Computed values

Ti in P6_3/mmc, substitutional Mo on the Ti site at a prismatic ⟨a⟩ edge dislocation, Burgers vector 1/3⟨11-20⟩, line along [0001], glide plane (1-100), one defect per 9.2 Å of line by PBEsol → shortest interatomic distance to Mo at the core 2.50 Å, Löwdin Q(Mo), core site -0.25 e, distance from the dislocation core center to the most stable site 3.9 Å, excess Voronoi cell volume at its preferred segregation site in the solute-free core -1.6 %
single Mo impurity atom in glassy SiOₓ with x = 1.75, charge +1, mean over cells' lowest sites by r2SCAN (remark: this method missed its lab check; the glass is a bond-switching model) → shortest Mo–X distance (X = any atom) 2.21 Å